DFT results

We ran B2GP-PLYP-D3(BJ)//ωB97X-D3(BJ) on the gas-phase ion-pair formation e⁻ + Mo(O)EtCl → Mo(O)Et⁺ (rearranged) + Cl⁻ + e⁻ (remark: not checked against measurements; a ground state's spin is unsure) and found that its thermochemical threshold energy at 0 K is 8.32 eV. We ran ωB97M-V//ωB97X-D3(BJ) on the capture of a free electron by vapor-phase Ir(CO)(PH3) with dissociation to Ir(CO)⁻ + PH3 (remark: not checked against measurements; unsure, as CCSD(T) disagrees; includes a large, rough spin-orbit shift) and found that its thermochemical threshold energy at 0 K is 0.88 eV. We ran B2GP-PLYP-D3(BJ)//ωB97X-D3(BJ) on the gas-phase dissociative ionization e⁻ + ZnMe(OSiMe3) → ZnMe⁺ + OSiMe3 + 2 e⁻ (remark: not checked against measurements) and found that its thermochemical threshold energy at 0 K is 11.93 eV. When the gas-phase ion-pair formation e⁻ + NiCl2(AsH3) → NiCl2⁻ + AsH3⁺ + e⁻ is calculated with PBE0-D3(BJ)//ωB97X-D3(BJ) (remark: not checked against measurements), the thermochemical threshold energy at 0 K is 7.56 eV. We ran CCSD(T)//ωB97X-D3(BJ) on dissociative ionization of gas-phase TiCl2(NH2) by electron impact to give TiCl(NH2)⁺ + Cl + 2e⁻ (remark: not checked against measurements) and found that its thermochemical threshold energy at 0 K is 12.12 eV. When the gas-phase negative-ion formation process LuS + e⁻ → S⁻ + Lu is calculated with r2SCAN-D4//ωB97X-D3(BJ) (remark: not checked against measurements; includes a large, rough spin-orbit shift; an atom's spin-orbit lowering may be too small), the thermochemical threshold energy at 0 K is 3.32 eV. When dissociative ionization of gas-phase CrO2I2 by electron impact to give CrOI2⁺ + O + 2e⁻ is calculated with r2SCAN-D4//ωB97X-D3(BJ) (remark: not checked against measurements; the double hybrid and the other functionals disagree; a ground state's spin is unsure), the thermochemical threshold energy at 0 K is 14.34 eV. We ran r2SCAN-D4//ωB97X-D3(BJ) on the gas-phase ion-pair formation e⁻ + TiCl2(OH)2 → TiCl(OH)2⁺ + Cl⁻ + e⁻ (remark: not checked against measurements) and found that its thermochemical threshold energy at 0 K is 8.47 eV. When the gas-phase dissociative electron attachment e⁻ + Ru(MeCp)2 → Ru(MeCp)⁻ + MeCp is calculated with ωB97M-V//ωB97X-D3(BJ) (remark: not checked against measurements; a ground state's spin is unsure), the thermochemical threshold energy at 0 K is 5.50 eV. When the gas-phase dissociative ionization e⁻ + HfF2(NMe2) → HfF(NMe2)⁺ + F + 2 e⁻ is calculated with CCSD(T)//ωB97X-D3(BJ) (remark: not checked against measurements), the thermochemical threshold energy at 0 K is 13.30 eV. We ran PBE0-D3(BJ)//ωB97X-D3(BJ) on the gas-phase reaction e + AlH3 → AlH2 + H⁺ + 2e (remark: not checked against measurements) and found that its thermochemical threshold energy at 0 K is 17.01 eV. We ran B2GP-PLYP-D3(BJ)//ωB97X-D3(BJ) on the gas-phase reaction e + C2HF5 → CHF2CF2 + F⁺ + 2e (parent molecule: pentafluoroethane) (remark: this method's mean absolute error is over its lab check's limit) and found that its thermochemical threshold energy at 0 K is 22.64 eV. When the gas-phase dissociative ionization e⁻ + InMe(SiH3) → In(SiH3) + CH3⁺ + 2 e⁻ is calculated with CCSD(T)//ωB97X-D3(BJ) (remark: not checked against measurements), the thermochemical threshold energy at 0 K is 11.00 eV. When the gas-phase dissociative ionization e⁻ + Si2H5(NiPr2) → SiH3SiH2NCH(CH3)2⁺ (rearranged) + iPr + 2 e⁻ (parent molecule: (diisopropylamino)disilane) is calculated with CCSD(T)//ωB97X-D3(BJ) (remark: not checked against measurements), the thermochemical threshold energy at 0 K is 8.14 eV. We ran CCSD(T)//ωB97X-D3(BJ) on the polar dissociation of an isolated GeH(NH2)2 molecule to Ge(NH2)2⁺ and H⁻ by electron impact (remark: not checked against measurements) and found that its thermochemical threshold energy at 0 K is 9.17 eV. We ran B2GP-PLYP-D3(BJ)//ωB97X-D3(BJ) on dissociative ionization of gaseous Ni(CO)2(N2) to Ni(CO)2⁺ + N2 + 2e⁻ by electron impact (remark: not checked against measurements; the double hybrid and the other functionals disagree) and found that its thermochemical threshold energy at 0 K is 9.91 eV.